r²SCAN molecular dynamics gives the recoil ejection of InF from the surface of bare a-InGaZnO4 modified by 2:1 F-for-O replacement (0.9/nm²) (kick along the outward normal to the group InF as a whole with ligands that it shared with its neighbours, which has 3 In-O and 1 F-Ga bonds to the surface and whose In lies 1.10 Å below the highest atom, 1.16 nm² cell at 0 K, one trajectory after a recoil of 13.1 eV) (remark: a learned potential made the glass) a largest slab-atom displacement at the moment the ejected InF comes clear of 0.76 angstrom.
r²SCAN molecular dynamics gives the recoil ejection of TiCl from the surface of chlorinated rutile TiO2(110), with 2.6 terminal Cl and 2.6 bridging Cl per nm² (one run with TiCl recoiling as a unit at an initial 23.34 eV along the outward normal, bound to the surface by 5 Ti–O bonds, its Ti starting 2.21 Å below the uppermost atom, 1.15 nm² supercell at 0 K) a largest slab-atom displacement at the moment the ejected TiCl comes clear of 1.06 angstrom.
r²SCAN molecular dynamics gives the recoil ejection of SiHF2 from the surface of H/Si(110) (initially one H atop each surface Si) with 1.6 × 10¹⁴ cm⁻² of added HF (4.869 eV center-of-mass recoil of SiHF2 along the outward normal, with its Si atom 0.91 Å below the highest atom and 1 Si-Si bond to the substrate, cell area 1.25 nm², T = 0 K, one trajectory) a largest slab-atom displacement at the moment the ejected SiHF2 comes clear of 1.34 angstrom.